## Lu2MoWN6 (R3)
GGA-PBEsol results
remark: doubtful
harmonic mean of the directional hole effective masses: 0.907 m0

## Y2VAsO8 (I-4)
r²SCAN results
remark: doubtful
harmonic mean of the directional hole effective masses: 2.580 m0

## LaBS3 (P2_1/m)
LAK results
harmonic mean of the directional hole effective masses: 0.595 m0

## Sr2CdBi2 (Cmc2_1)
r²SCAN results
harmonic mean of the directional hole effective masses: 0.706 m0

## Rb2InBiBr5Cl (P1)
r²SCAN results
harmonic mean of the directional hole effective masses: 0.268 m0
formation energy referenced to the R3 phases of Rb2InBiCl6 and Rb2InBiBr6: -0.202 meV/atom

## Sr2Na4SeS3 (Cm)
PBEsol+D3(BJ) results
remark: doubtful
harmonic mean of the directional hole effective masses: 0.942 m0

## ZnGePAs (Cc)
r²SCAN results
harmonic mean of the directional hole effective masses: 0.173 m0

## In2F3 (C2/m)
AM05 results
harmonic mean of the directional hole effective masses: 0.843 m0
G_H: 14.63 GPa
polycrystalline Young's modulus (Hill): 38.65 GPa
Poisson's ratio (Hill): 0.321
longitudinal wave velocity of the polycrystalline aggregate: 3.322 km s⁻¹

## HfZrTi2S8 (C2/m), 2D sheet, 1-layer
TASK results
harmonic mean of the directional hole effective masses: 0.241 m0

## Sr2Bi2Cu2S4TeSe (Amm2)
AM05 results
harmonic mean of the directional hole effective masses: 0.626 m0

## AlCl3 (R-3), 2D sheet, 3-layer
r²SCAN+rVV10 results
remark: doubtful
harmonic mean of the directional hole effective masses: 2.039 m0

## MnTiF6 (Fm-3m)
r²SCAN+rVV10 results
remark: doubtful
harmonic mean of the directional hole effective masses: 1.498 m0